DFT results

With HSE06 on r²SCAN geometries, we obtain for an O atom (bonded to 1 In and 2 Ga; 3.67 Å from the defect) at an O vacancy holding two H (charge 0; as two H on metals; the missing O was bonded to 2 In and 1 Ga; nearest metals Ga at 1.8 Å, In at 2.3 Å, In at 2.4 Å, Ga at 3.2 Å and Ga at 3.4 Å) in low-density a-InGaZnO₄ (ρ = 5.24 g/cm³) (remark: such values missed their lab check; a learned potential made the glass) a C_Q (e²qQ/h) of ¹⁷O of 5.33 MHz.